Simulation summary

Within r²SCAN, rhombohedral ordered Ga0.625Al0.375N (R3m, rhombohedral) is found to have a calculated band gap of 2.63 eV.
Within RS-DDH, hexagonal molybdenum ditelluride (P-6m2, hexagonal) (+3% biaxial strain in the (0001) plane, other dimensions held) is found to have a calculated band gap of 1.06 eV. In experiments on unstrained MoTe2 (2H), the band gap is 1.0 eV (approximate value).
Within HSE, trigonal ordered CsLaS0.5Se1.5 (P3m1, trigonal) (+1.5% biaxial strain in the (0001) plane) is found to have a calculated band gap of 3.10 eV.
Within HSE, tetragonal gallium monoxide (I4/mmm, tetragonal) is found to have a calculated band gap of 2.83 eV.
Within rSCAN, rhombohedral Nb3N2 (R-3c, rhombohedral) is found to have a calculated band gap of 0.00 eV.
tetragonal LuScTa2O8 (I-4m2, tetragonal) was studied in r²SCAN, where its calculated band gap equals 4.49 eV.
Within HSE, SnGe3SeTe3 (Pm) (-1.5% biaxial strain in the (001) plane, other dimensions held) is found to have a calculated band gap of 0.37 eV.
MnPd2In (Fm-3m) (+1.5% biaxial strain in the (001) plane, other dimensions held) was studied in PBEsol+DMFT, where its calculated band gap equals 0.00 eV.
tetragonal MgGa2GeN4 (I-42m, tetragonal) was studied in RS-DDH, where its calculated band gap equals 3.73 eV.
Within SCAN, orthorhombic In2S2Se (Immm, orthorhombic) (on the lattice of Sc2S2Se) is found to have a calculated band gap of 0.73 eV.
Within r²SCAN, orthorhombic HfMoGe (Pnma, orthorhombic) (+3% biaxial strain in the (100) plane) is found to have a calculated band gap of 0.00 eV.
triclinic ordered Ta0.8Nb0.2 (P-1, triclinic) was studied in HSE, where its calculated band gap equals 0.00 eV.
orthorhombic ordered In0.4Ga0.6P0.4As0.6 (Imm2, orthorhombic) (+1% biaxial strain in the (001) plane) was studied in v2-sregTM, where its calculated band gap equals 0.59 eV.
Within WC, monoclinic KSc2NbO6 (C2/m, monoclinic) is found to have a calculated band gap of 3.31 eV.
Within DFT-LDA, trigonal ordered Hg0.5Zn0.5Se0.5Te0.5 (P3m1, trigonal) is found to have a calculated band gap of 0.00 eV.
orthorhombic Fr4BiAsP4 (Fmm2, orthorhombic) was studied in HSE, where its calculated band gap equals 0.92 eV.